First-principles data

Q: What does r2SCAN give for substitutional Ga at the Σ5(310)[001] symmetric tilt grain boundary in fcc Ag (coverage of 1 Ga per 0.27 nm² of grain boundary, loaded in tension perpendicular to the boundary at 0 K without Poisson contraction, 40-site bicrystal supercell with a smallest lateral dimension of 4.1 Å and boundaries separated by 13 Å, strain referenced to the pristine bicrystal's length)?
A: The distance between the Ag-Ag neighbours that the load stretches most (at the highest stress) is 4.58 Å, the radius of the largest void, to the nearest nucleus (at the highest stress) is 2.5 Å and the largest lateral slip between neighbouring atoms (at the highest stress) is 0.2 Å.